Computed values

compound & case & theory & remark & result \\
\hline
inward hopping of O at the Si termination of NiSi$_{2}$(111) & 2.0 × 10¹⁴ O atoms/cm², migration from the most favorable site no deeper than 2.58 Å to the most favorable one 2.58–5.16 Å deep & rev-vdW-DF2 & not checked against measurements & overall ΔE‡ (no ZPE correction) 1.16 eV; ZPE-corrected barrier minus uncorrected barrier -0.03 eV; pre-exponential factor k$_{0}$ of the rate coefficient at 300 °C 6.6e+12 s⁻¹ \\
TiN(001)–amorphous HfO$_{2}$–TiN(001) junction with O added at an areal density of 5.2 nm⁻² & added Si atom (bonded to 5 O at 1.66 to 1.80 Å; 3.1 Å into the amorphous HfO2 from the electrode's outer plane) at Si on Hf's site (3.1 Å into the amorphous HfO2 from the electrode's outer plane) in a stack & PBEsol ΔSCF on r²SCAN geometries & atoms' shifts narrowly missed their lab check; one small model of the interface; the stack has a lower, rebuilt form; the oxide's binding energies are probably too high & binding energy of the silicon 2p core level from the Fermi energy, calibrated using one experimental line 102.49 eV \\
O at the Σ11 (332)[1$\bar{1}$0] symmetric tilt grain boundary of fcc Cu & solute concentration at the boundary of 1 atom/1.20 nm² & RPBE & the same calculation in r2SCAN missed its lab check & ΔE$_{seg}$ for the lowest-energy segregation site, bulk Cu interstitial reference (negative = attractive) -0.84 eV \\
bare Mo(110) surface & full inhibitor layer of (dimethylamino)trimethylsilane (bound by SiMe3(NMe2) → SiC5H14N* + ½ H2), 1.54 nm² supercell, coverage of 2.0 molecules/nm² & rev-vdW-DF2//r²SCAN+rVV10 & r2SCAN+rVV10 missed its lab check on layers' densities and losses & mean energy of reaction per molecule -1.25 eV; reaction energy for reinstating the most weakly bound molecule in the layer -1.08 eV \\